Calculated properties

## Mo2C (Pbcn, no. 60), B bound to the C vacancy, B adjacent to 6 Mo
r2SCAN results
remark: not checked against measurements
binding energy E_b between the vacancy and the B interstitial (zero-point vibrations omitted, positive if binding is favourable): 1.75 eV
E_bind(B_i–vacancy) incl. ZPE (attraction positive): 1.74 eV